DFT results

formula, case, functional, remark, stable defect charge from VBM to CBM of amorphous InGaZnO4 [e]
single oxygen vacancy with 2 extra F near the amorphous SiO2/amorphous InGaZnO4 heterointerface (model 2), "in the amorphous SiO2, 5.7 Å away from interface 2", HSE06, one site in one model; shallow levels aren't counted, 0.00
V_O–2F complex near the interface of a-Al2O3 on a-InGaZnO4, "in the amorphous Al2O3, 5.1 Å away from interface 2", HSE06, one site in one model; shallow levels aren't counted, 0.00